First-principles data

* amorphous Si2N2O with 1.7 NH2, 3.4 OH and 3.4 NH per nm², recoil ejection of NH2 from the surface, kick along the outward normal to the group NH2 as a whole, which has 1 N-Si bond to the surface and whose N lies 0.66 Å below the highest atom, 1.18 nm² cell at 0 K, one trajectory after a recoil of 5.7 eV: r2SCAN molecular dynamics (remark: a learned potential made the glass) kinetic energy of the NH2 along the normal (at 6.81 fs) 3.92 eV, kinetic energy of the NH2 along the normal (at 15.41 fs) 1.88 eV, kinetic energy of the NH2 along the normal (at 28.91 fs) 0.70 eV, kinetic energy of the NH2 along the normal (at 49.91 fs) 0.36 eV
* rearranged form of α-cristobalite SiO2(101) with NH2, recoil ejection of NH2 from the surface, kick along the outward normal to the group NH2 as a whole, which has 1 N-Si bond to the surface and whose N lies 0.89 Å below the highest atom, 1.63 nm² cell at 0 K, one trajectory after a recoil of 6.516 eV: r2SCAN molecular dynamics kinetic energy of the NH2 along the normal (at 6.23 fs) 4.80 eV, kinetic energy of the NH2 along the normal (at 14.63 fs) 2.45 eV, kinetic energy of the NH2 along the normal (at 24.56 fs) 1.18 eV, kinetic energy of the NH2 along the normal (at 39.56 fs) 0.75 eV, kinetic energy of the NH2 along the normal (at 58.04 fs) 0.57 eV